compound	system	theory	remark	result
a-In-Zn-O (cation ratio In:Zn = 5:1)	In atom (bonded to 5 O at 2.05 to 2.29 Å), pristine, quenched model 3	DFT-r2SCAN	such values missed their lab check, which had only other elements; a learned potential made the glass	quadrupole coupling C_Q of ¹¹⁵In -163 MHz; field-gradient asymmetry η 0.62
a-In–Ga–Zn–O with cation ratio In:Ga:Zn = 3:1:2	In atom (with a share of the trapped electrons; neighbours O at 2.20, 2.28, 2.29 and 2.38 Å; H at 1.83 Å; nearest metal Ga at 2.63 Å; 1.83 Å from the defect) at an O vacancy with one H 2.8 Å away (charge -1; as H on metal; the missing O was bonded to 1 In, 1 Ga and 2 Zn; the metals nearest to the vacant site are Ga at 1.5 Å, In at 1.8 Å, Zn at 2.7 Å, Zn at 2.9 Å and Zn at 3.0 Å)	LAK on r²SCAN geometries	such values missed their lab check, which had only other elements; a learned potential made the glass; it may ionize in a larger cell; metals trap two of the electrons, and in HSE06 such forms are almost never as stable as charge +1	quadrupole coupling C_Q of ¹¹⁵In -364 MHz; field-gradient asymmetry η 0.53
amorphous In-Ga-Zn oxide (In:Ga:Zn = 2:3:1)	In atom (bonded to 5 O; 3.24 Å from the defect) at an O vacancy holding one H (charge -1; as H on metal; the missing O was bonded to 1 In, 1 Ga and 1 Zn; nearest metals In at 1.8 Å, Zn at 2.1 Å, Ga at 2.3 Å, In at 3.2 Å and In at 3.3 Å)	HSE06 on r²SCAN geometries	such values missed their lab check, which had only other elements; a learned potential made the glass; it may ionize in a larger cell; metals trap two of the electrons, and in HSE06 such forms are almost never as stable as charge +1; includes a lasting rearrangement of the glass	quadrupole coupling C_Q of ¹¹⁵In 146 MHz
a-In-Ga-O (cation ratio In:Ga = 1:1)	In atom (bonded to 5 O at 2.06 to 2.24 Å), pristine, quenched model 5	HSE06 on r²SCAN geometries	such values missed their lab check, which had only other elements; a learned potential made the glass	quadrupole coupling C_Q of ¹¹⁵In 237 MHz
a-In-Ga-O (cation ratio In:Ga = 2:1)	In atom (bonded to 5 O at 2.04 to 2.16 Å), pristine, quenched model 3	HSE06 on r²SCAN geometries	such values missed their lab check, which had only other elements; a learned potential made the glass	quadrupole coupling C_Q of ¹¹⁵In 363 MHz
a-In–Ga–Zn–O with cation ratio In:Ga:Zn = 4:1:1	In atom (bonded to 4 O and 1 H; to 6 O without the defect; 2.02 Å from the defect) at an O vacancy holding one H (charge -1; as H on metal; the missing O was bonded to 4 In; nearest metals In at 1.8 Å, In at 2.1 Å, In at 2.5 Å, In at 2.5 Å and Ga at 3.4 Å)	LAK on r²SCAN geometries	such values missed their lab check, which had only other elements; a learned potential made the glass; it may ionize in a larger cell; metals trap two of the electrons, and in HSE06 such forms are almost never as stable as charge +1; the sign means little, as η is near 1	quadrupole coupling C_Q of ¹¹⁵In -126 MHz
amorphous-phase In2O3	In atom (bonded to 5 O; 3.62 Å from the defect) at interstitial H (charge +1; as a hydroxyl; nearest metals In at 2.5 Å, In at 2.6 Å, In at 2.6 Å, In at 3.0 Å and In at 3.4 Å)	LAK on r²SCAN geometries	such values missed their lab check, which had only other elements; a learned potential made the glass	quadrupole coupling C_Q of ¹¹⁵In 244 MHz
a-In-Zn-O (cation ratio In:Zn = 2:1)	In atom (bonded to 5 O at 2.06 to 2.35 Å), pristine, quenched model 5	HSE06 on r²SCAN geometries	such values missed their lab check, which had only other elements; a learned potential made the glass	quadrupole coupling C_Q of ¹¹⁵In -224 MHz
a-In–Ga–Zn–O with cation ratio In:Ga:Zn = 2:1:3	In atom (bonded to 6 O; 2.49 Å from the defect) at interstitial H (charge +1; as a hydroxyl; nearest metals Ga at 2.4 Å, In at 2.5 Å, Zn at 2.6 Å, Zn at 2.7 Å and In at 3.2 Å)	LAK on r²SCAN geometries	such values missed their lab check, which had only other elements; a learned potential made the glass; includes a lasting rearrangement of the glass	quadrupole coupling C_Q of ¹¹⁵In 172 MHz
a-In–Ga–Zn–O with cation ratio In:Ga:Zn = 3:1:1	In atom (bonded to 5 O; to 4 O without the defect; 3.85 Å from the defect) at interstitial H (charge -1; as a hydroxyl; nearest metals Ga at 2.5 Å, In at 2.6 Å, In at 2.6 Å, Ga at 2.6 Å and In at 3.1 Å)	DFT-r2SCAN	such values missed their lab check, which had only other elements; a learned potential made the glass; metals trap two of the electrons, and in HSE06 such forms are almost never as stable as charge +1	quadrupole coupling C_Q of ¹¹⁵In -129 MHz; field-gradient asymmetry η 0.29
a-In-Ga-O (cation ratio In:Ga = 1:2)	In atom (bonded to 5 O; 3.82 Å from the defect) at an O vacancy holding one H (charge +1; as H on metal; the missing O was bonded to 3 In and 1 Ga; nearest metals Ga at 1.9 Å, In at 2.1 Å, In at 2.3 Å, In at 2.7 Å and In at 3.6 Å)	LAK on r²SCAN geometries	such values missed their lab check, which had only other elements; a learned potential made the glass	quadrupole coupling C_Q of ¹¹⁵In -64 MHz
a-In–Ga–Zn–O with cation ratio In:Ga:Zn = 2:1:2	In atom (bonded to 4 O; to 5 O without the defect; 2.61 Å from the defect) at interstitial H (charge +1; as a hydroxyl; nearest metals In at 2.6 Å, In at 2.7 Å, Ga at 2.7 Å, In at 2.8 Å and In at 3.0 Å)	DFT-r2SCAN	such values missed their lab check, which had only other elements; a learned potential made the glass; the sign means little, as η is near 1	quadrupole coupling C_Q of ¹¹⁵In 181 MHz; field-gradient asymmetry η 0.99
a-In–Ga–Zn–O with cation ratio In:Ga:Zn = 1:2:1	In atom (bonded to 5 O at 2.05 to 2.28 Å), pristine, quenched model 5	HSE06 on r²SCAN geometries	such values missed their lab check, which had only other elements; a learned potential made the glass	quadrupole coupling C_Q of ¹¹⁵In 101 MHz
a-In-Ga-O (cation ratio In:Ga = 3:1)	In atom (bonded to 6 O at 2.08 to 2.45 Å), pristine, quenched model 7	HSE06 on r²SCAN geometries	such values missed their lab check, which had only other elements; a learned potential made the glass; the sign means little, as η is near 1	quadrupole coupling C_Q of ¹¹⁵In -240 MHz
low-density amorphous InGaZnO4 (4.75 g/cm³)	In atom (bonded to 4 O; 3.55 Å from the defect) at an O vacancy (charge +2; the missing O was bonded to 1 In, 1 Ga and 2 Zn; nearest metals Zn at 1.9 Å, Ga at 2.2 Å, In at 2.6 Å, Zn at 2.7 Å and Zn at 3.0 Å)	DFT-r2SCAN	such values missed their lab check, which had only other elements; a learned potential made the glass; includes a lasting rearrangement of the glass	quadrupole coupling C_Q of ¹¹⁵In -361 MHz; field-gradient asymmetry η 0.58
a-In–Ga–Zn–O with cation ratio In:Ga:Zn = 2:1:1	In atom (with a share of the trapped electrons; neighbours O at 2.11, 2.16, 2.27 and 2.48 Å; nearest metal In at 2.82 Å; 3.01 Å from the defect) at an O vacancy (charge 0; the missing O was bonded to 2 In, 1 Ga and 1 Zn; nearest metals Ga at 2.2 Å, Zn at 2.2 Å, In at 2.3 Å, In at 2.6 Å and In at 3.0 Å)	HSE06 on r²SCAN geometries	such values missed their lab check, which had only other elements; a learned potential made the glass; includes a lasting rearrangement of the glass	quadrupole coupling C_Q of ¹¹⁵In -391 MHz; field-gradient asymmetry η 0.64
amorphous In-Ga-Zn oxide (In:Ga:Zn = 10:1:1)	In atom (bonded to 5 O; 3.09 Å from the defect) at interstitial H (charge -1; as H on metal; nearest metals In at 1.9 Å, In at 2.2 Å, Ga at 2.9 Å, Zn at 2.9 Å and In at 3.1 Å)	DFT-r2SCAN	such values missed their lab check, which had only other elements; a learned potential made the glass; usually not the lowest form at this charge	quadrupole coupling C_Q of ¹¹⁵In 232 MHz; field-gradient asymmetry η 0.72
amorphous In-Ga-Zn oxide (In:Ga:Zn = 1:3:2)	In atom (bonded to 6 O at 2.17 to 2.32 Å), defect-free, quenched sample 6	HSE06 on r²SCAN geometries	such values missed their lab check, which had only other elements; a learned potential made the glass	quadrupole coupling C_Q of ¹¹⁵In -86 MHz
amorphous In-Ga-Zn oxide (In:Ga:Zn = 5:1:6)	In atom (with a share of the trapped electrons; neighbours O at 2.08, 2.17, 2.23 and 2.39 Å; nearest metal In at 2.96 Å; 3.98 Å from the defect) at an O vacancy holding one H (charge -1; as H on metal; the missing O was bonded to 4 Zn; nearest metals Zn at 1.8 Å, Zn at 1.9 Å, Zn at 2.1 Å, Zn at 2.1 Å and Ga at 3.5 Å)	HSE06 on r²SCAN geometries	such values missed their lab check, which had only other elements; a learned potential made the glass; it may ionize in a larger cell; metals trap two of the electrons, and in HSE06 such forms are almost never as stable as charge +1	quadrupole coupling C_Q of ¹¹⁵In -297 MHz; field-gradient asymmetry η 0.31
a-In-Zn-O (cation ratio In:Zn = 1:3)	In atom (bonded to 5 O at 2.10 to 2.20 Å), pristine, quenched model 6	HSE06 on r²SCAN geometries	such values missed their lab check, which had only other elements; a learned potential made the glass	quadrupole coupling C_Q of ¹¹⁵In -125 MHz
a-In-Ga-O (cation ratio In:Ga = 1:5)	In atom (bonded to 6 O; 3.71 Å from the defect) at interstitial H (charge -1; as H on metal; nearest metals Ga at 1.6 Å, Ga at 1.9 Å, Ga at 2.6 Å, Ga at 2.9 Å and Ga at 3.0 Å)	DFT-r2SCAN	such values missed their lab check, which had only other elements; a learned potential made the glass; usually not the lowest form at this charge; the sign means little, as η is near 1	quadrupole coupling C_Q of ¹¹⁵In -267 MHz; field-gradient asymmetry η 0.92
a-In-Zn-O (cation ratio In:Zn = 1:2)	In atom (bonded to 6 O; to 5 O without the defect; 3.63 Å from the defect) at an O vacancy (charge +2; the missing O was bonded to 5 Zn; nearest metals Zn at 2.0 Å, Zn at 2.1 Å, Zn at 2.1 Å, Zn at 2.5 Å and Zn at 2.5 Å)	DFT-r2SCAN	such values missed their lab check, which had only other elements; a learned potential made the glass; includes a lasting rearrangement of the glass	quadrupole coupling C_Q of ¹¹⁵In -104 MHz; field-gradient asymmetry η 0.87
amorphous In-Ga-Zn oxide (In:Ga:Zn = 1:4:1)	In atom (bonded to 6 O; 3.64 Å from the defect) at an O vacancy (charge +2; the missing O was bonded to 2 Ga and 1 Zn; nearest metals Zn at 2.0 Å, Ga at 2.4 Å, Ga at 3.0 Å, Zn at 3.5 Å and In at 3.6 Å)	LAK on r²SCAN geometries	such values missed their lab check, which had only other elements; a learned potential made the glass	quadrupole coupling C_Q of ¹¹⁵In -125 MHz
a-In–Ga–Zn–O with cation ratio In:Ga:Zn = 3:2:1	In atom (bonded to 7 O at 2.10 to 2.62 Å), pristine, quenched model 4	DFT-r2SCAN	such values missed their lab check, which had only other elements; a learned potential made the glass	quadrupole coupling C_Q of ¹¹⁵In -319 MHz; field-gradient asymmetry η 0.75
amorphous In-Zn oxide (In:Zn = 1:1)	In atom (bonded to 6 O; 3.83 Å from the defect) at interstitial H (charge -1; as H on metal; nearest metals Zn at 1.6 Å, Zn at 1.6 Å, In at 2.9 Å, In at 2.9 Å and In at 3.2 Å)	HSE06 on r²SCAN geometries	such values missed their lab check, which had only other elements; a learned potential made the glass; usually not the lowest form at this charge; includes a lasting rearrangement of the glass	quadrupole coupling C_Q of ¹¹⁵In 310 MHz